r²SCAN gives a Ga atom (bonded to 4 O; 2.74 Å from the defect) at an O vacancy (charge +2; the missing O was bonded to 3 Ga; nearest metals Ga at 2.1 Å, Ga at 2.6 Å, Ga at 2.7 Å, Ga at 2.9 Å and Ga at 3.8 Å) in amorphous oxide of Ga and Zn in the atomic ratio 5:1 (remark: such values missed their lab check; a learned potential made the glass; includes a lasting rearrangement of the glass) a ⁷¹Ga C_Q of 8.6 MHz and an EFG asymmetry parameter η of 0.55. LAK on r²SCAN geometries gives a Ga atom (bonded to 4 O; 2.02 Å from the defect) at an O vacancy holding one H (charge +1; as H on metal; the missing O was bonded to 2 Ga and 1 Zn; nearest metals Ga at 1.6 Å, Ga at 2.0 Å, Zn at 2.5 Å, Zn at 3.1 Å and Zn at 3.3 Å) in amorphous oxide of Ga and Zn in the atomic ratio 1:1 (remark: such values missed their lab check; a learned potential made the glass) a ⁷¹Ga C_Q of 32.3 MHz. HSE06 on r²SCAN geometries predicts that a Ga atom (bonded to 4 O; 3.99 Å from the defect) at an O vacancy holding one H (charge +1; as H on metal; the missing O was bonded to 1 In and 2 Ga; nearest metals Ga at 1.6 Å, In at 2.5 Å, Ga at 2.8 Å, Ga at 2.8 Å and In at 3.2 Å) in amorphous In-Ga-Zn oxide (In:Ga:Zn = 2:3:1) (remark: such values missed their lab check; a learned potential made the glass; includes a lasting rearrangement of the glass) has a ⁷¹Ga C_Q of 9.0 MHz. r²SCAN predicts that a Ga atom (bonded to 4 O; 3.49 Å from the defect) at an O vacancy with one H 4.1 Å away (charge +1; as H on metal; the missing O was bonded to 3 Ga; the metals nearest to the vacant site are Ga at 2.2 Å, Ga at 2.6 Å, Ga at 2.9 Å, Ga at 3.1 Å and Ga at 3.1 Å) in amorphous oxide of In and Ga in the atomic ratio 1:5 (remark: such values missed their lab check; a learned potential made the glass) has a ⁷¹Ga C_Q of -19.0 MHz and an EFG asymmetry parameter η of 0.48. LAK on r²SCAN geometries predicts that a Ga atom (bonded to 4 O; 3.60 Å from the defect) at an O vacancy (charge +2; the missing O was bonded to 3 Ga; nearest metals Ga at 1.9 Å, Ga at 2.2 Å, Ga at 2.9 Å, Ga at 3.0 Å and Ga at 3.2 Å) in amorphous Ga2O3 (remark: such values missed their lab check; a learned potential made the glass; includes a lasting rearrangement of the glass) has a ⁷¹Ga C_Q of 11.3 MHz. HSE06 on r²SCAN geometries predicts that a Ga atom (bonded to 4 O; 3.12 Å from the defect) at an O vacancy holding one H (charge +1; as H on metal; the missing O was bonded to 2 Ga and 1 Zn; nearest metals Ga at 1.6 Å, Zn at 2.4 Å, Ga at 2.4 Å, Ga at 3.1 Å and Ga at 3.1 Å) in amorphous oxide of Ga and Zn in the atomic ratio 2:1 (remark: such values missed their lab check; a learned potential made the glass; the sign means little, as η is near 1) has a ⁷¹Ga C_Q of -12.1 MHz. LAK on r²SCAN geometries gives a Ga atom (bonded to 5 O; 2.54 Å from the defect) at an O vacancy with one H 2.8 Å away (charge -1; as H on metal; the missing O was bonded to 2 In and 2 Ga; the metals nearest to the vacant site are In at 1.8 Å, Ga at 1.9 Å, In at 2.2 Å, Ga at 2.5 Å and Ga at 3.6 Å) in amorphous In-Ga oxide (In:Ga = 2:1) (remark: such values missed their lab check; a learned potential made the glass; metals trap two of the electrons, and in HSE06 such forms are almost never as stable as charge +1; includes a lasting rearrangement of the glass) a ⁷¹Ga C_Q of 20.3 MHz. r²SCAN predicts that a Ga atom (bonded to 5 O; 3.12 Å from the defect) at interstitial H (charge -1; as H on metal; nearest metals Ga at 1.6 Å, In at 2.1 Å, Ga at 2.8 Å, Ga at 2.8 Å and Ga at 2.8 Å) in amorphous In-Ga oxide (In:Ga = 1:2) (remark: such values missed their lab check; a learned potential made the glass; usually not the lowest form at this charge) has a ⁷¹Ga C_Q of 10.9 MHz and an EFG asymmetry parameter η of 0.63. LAK on r²SCAN geometries predicts that a Ga atom (bonded to 4 O; 3.45 Å from the defect) at an O vacancy holding one H (charge +1; as H on metal; the missing O was bonded to 1 In and 2 Ga; nearest metals Ga at 1.8 Å, Ga at 1.9 Å, In at 2.4 Å, Ga at 3.2 Å and Ga at 3.5 Å) in amorphous In-Ga-Zn-O (In:Ga:Zn = 1:4:1) (remark: such values missed their lab check; a learned potential made the glass) has a ⁷¹Ga C_Q of -13.6 MHz. LAK on r²SCAN geometries gives a Ga atom (neighbours O at 1.83, 1.84 and 1.85 Å; H at 1.63 Å; nearest metal Ga at 3.07 Å; 1.63 Å from the defect) at an O vacancy holding one H (charge +1; as H on metal; the missing O was bonded to 1 In, 1 Ga and 2 Zn; nearest metals Ga at 1.8 Å, Zn at 2.2 Å, In at 2.5 Å, Zn at 2.9 Å and Ga at 3.2 Å) in amorphous In-Ga-Zn-O (In:Ga:Zn = 1:1:2) (remark: such values missed their lab check; a learned potential made the glass) a ⁷¹Ga C_Q of 10.8 MHz and an EFG asymmetry parameter η of 0.81. LAK on r²SCAN geometries gives a Ga atom (bonded to 5 O; 3.36 Å from the defect) at an O vacancy holding one H (charge +1; as H on metal; the missing O was bonded to 3 In; nearest metals In at 2.0 Å, In at 2.1 Å, In at 2.3 Å, Zn at 2.8 Å and Ga at 3.3 Å) in amorphous In-Ga-Zn-O (In:Ga:Zn = 3:1:1) (remark: such values missed their lab check; a learned potential made the glass; includes a lasting rearrangement of the glass) a ⁷¹Ga C_Q of 10.7 MHz. r²SCAN gives a Ga atom (bonded to 4 O; 3.56 Å from the defect) at interstitial H (charge -1; as H on metal; nearest metals Ga at 1.5 Å, In at 2.3 Å, Ga at 3.2 Å, In at 3.3 Å and Ga at 3.3 Å) in amorphous In-Ga oxide (In:Ga = 1:1) (remark: such values missed their lab check; a learned potential made the glass; usually not the lowest form at this charge) a ⁷¹Ga C_Q of 34.4 MHz and an EFG asymmetry parameter η of 0.35.